{"compound": "Hf3CrAl3Ge2", "space_group": "P31m, #157", "system": "neutral native hafnium interstitial (Hf_i), supercell of 27 atoms", "method": "GGA-PBEsol", "density of states within about 0.4 eV of the Fermi level [states/eV per atom]": 0.593}
{"compound": "SrPtCuAl5", "space_group": "Imm2, #44", "system": "neutral aluminum-on-platinum antisite (Al_Pt), relative to the pure elements, supercell of 32 atoms", "method": "HSE", "remark": "doubtful: it includes the strain energy of another functional's geometry", "formation energy [eV]": 3.20}
{"compound": "PuCl3", "system": "sheet", "method": "SOGGA", "work function [eV]": 5.29}
{"compound": "Ga5P2AsSb2", "space_group": "C2, #5", "system": "neutral vacancy on the gallium sublattice (V_Ga) (site 3 of 5), supercell of 30 atoms", "method": "r²SCAN", "mean outward shift of the defect site's first shell of neighbours [Å]": -0.316, "largest shift of a host atom [Å]": 0.480}
{"compound": "YErNi6Si4", "space_group": "P6/mmm", "method": "WC", "remark": "not the ground state", "net magnetic moment [μB/atom]": 0.23}
{"compound": "hexagonal WO3", "space_group": "P6/mmm", "system": "Ag substituting for W, 16.7% Ag", "method": "r²SCAN", "lattice constant a [Å]": 7.404, "lattice constant c [Å]": 3.810, "mean distance from the doped site to its 6 nearest neighbours [Å]": 1.990, "change in volume per atom [%]": 0.974}
{"compound": "RuIrO4", "space_group": "I4_1md, #109", "method": "MACE-MPA-0 (machine-learned potential)", "shear modulus (Hill average) [GPa]": 82.09, "Young's modulus (Hill average) [GPa]": 221.8, "elastic constant C11 [GPa]": 408.2, "elastic constant C12 [GPa]": 93.94, "elastic constant C13 [GPa]": 203.8, "elastic constant C33 [GPa]": 457.4}
{"compound": "FeHgO", "space_group": "C2/m, #12", "system": "(100) surface, 4.3 Å thick film", "method": "GGA-PBEsol", "surface energy [J/m2]": 0.63}
{"compound": "Cs3RbNa2As2", "space_group": "P3m1, #156", "system": "(11-20) surface, 5.4 Å thick film", "method": "r²SCAN", "ionization energy [eV]": 1.86}
{"compound": "baddeleyite-type titanium dioxide", "system": "(010) surface, 4.9 Å thick film", "method": "HSE", "ionization energy [eV]": 7.71, "observed": "TiO2 (anatase, I41/amd): ionisation energy = 7.3 eV (valence band maximum relative to vacuum)"}
{"compound": "HgTl4S2", "space_group": "P-1, #2", "method": "vdW-DF-C09", "remark": "doubtful: it includes the strain energy of another functional's geometry", "formation energy [eV/atom]": -0.26}
{"compound": "Ta3NbB4", "space_group": "Pm-3m, #221", "method": "PET-OMat-S (machine-learned potential)", "transverse speed of sound in a polycrystal [km/s]": 3.580, "elastic Debye temperature [K]": 513.8}
{"compound": "Ti4CoZn3", "space_group": "P4/mmm, #123", "system": "(110) surface, 4.3 Å thick film", "method": "r²SCAN", "remark": "doubtful", "work function [eV]": 4.28}
{"compound": "FeCo3Ni2", "space_group": "P3m1, #156", "system": "(11-20) surface, 3.7 Å thick film", "method": "SevenNet-0 (machine-learned potential)", "surface energy [J/m2]": 2.37}
{"compound": "β1-potassium hexafluorouranate(IV)", "system": "(10-10) surface, 11.3 Å thick film", "method": "HISS", "largest spin moment on one atom [μB]": 1.692}
{"compound": "CoNiCu3Al5", "space_group": "P4mm, #99", "system": "gallium atom occupying an aluminum lattice site (Ga_Al) (site 5 of 5), sublattice concentration 1/20", "method": "r²SCAN+rVV10", "density of states within about 0.4 eV of the Fermi level [states/eV per atom]": 0.202, "spin polarisation near the Fermi level [%]": 8.61, "net spin moment of the cell [μB]": 2.837, "largest spin moment on one atom [μB]": 0.864}
{"compound": "Ta4WRu3", "space_group": "I4/mmm, #139", "system": "niobium atom occupying a tantalum lattice site (Nb_Ta), sublattice concentration 1/16", "method": "GGA-PBEsol", "substitution energy [eV]": 0.21}
{"compound": "W2TiSi2C5", "space_group": "R3m, #160", "system": "neutral vacancy on the silicon sublattice (V_Si) (site 2 of 2), supercell of 40 atoms", "method": "r²SCAN+D3(BJ)-ATM", "density of states within about 0.4 eV of the Fermi level [states/eV per atom]": 0.321}
{"compound": "Pd5Al6", "space_group": "C2/m, #12", "method": "r²SCAN", "formation energy [eV/atom]": -0.84}
{"compound": "Cd2Zn3SSe4", "space_group": "C2, #5", "method": "GGA-PBEsol", "mean electron effective mass [m_e]": 0.09}
{"compound": "TiPt7", "space_group": "I4/mmm, #139", "system": "(100) surface, 7.8 Å thick film", "method": "HSE", "density of states within about 0.2 eV of the Fermi level [states/eV per atom]": 0.656}
{"compound": "Sn2Si5GeC2", "space_group": "Cm, #8", "method": "GGA-PBEsol", "formation energy [eV/atom]": 0.32}
{"compound": "NbZn15Se16", "space_group": "I-43m, #217", "method": "BEEF-vdW", "remark": "doubtful", "largest spin moment on one atom [μB]": 0.750}
{"compound": "CoNi2Cu", "space_group": "P4/mmm, #123", "method": "EAM (force field)", "shear modulus (Hill average) [GPa]": 74.19, "Young's modulus (Hill average) [GPa]": 192.9, "elastic constant C11 [GPa]": 287.3, "elastic constant C12 [GPa]": 65.32, "elastic constant C13 [GPa]": 132.4, "elastic constant C33 [GPa]": 212.8}